quartz (silica) (P3₂21) by PBE -> relative energy E_rel (reference: Cc structure) 7.85 meV atom⁻¹